BiGe2SbTe5 (space group P3m1) / rev-vdW-DF2 / formation energy -0.14 eV per atom
B2NP (space group #25) / PBE+D3(BJ) / lattice constant a 2.825 Å / lattice constant b 6.738 Å / lattice constant c 5.032 Å / density 2.309 g/cm³ / mean distance to the nearest neighbour 1.557 Å / shortest distance from B to its first shell of neighbours 1.450 Å
VCuLiO4 (space group #74), -3% isotropic strain within the (010) plane / MACE-MPA-0 (machine-learned potential) / energy relative to the unstrained cell 8.844 meV/atom / mean in-plane stress, positive in tension -4.550 GPa
InBNP (space group P-6m2) / rev-vdW-DF2 / lowest optical phonon at the zone centre (negative if imaginary) -426.9 cm⁻¹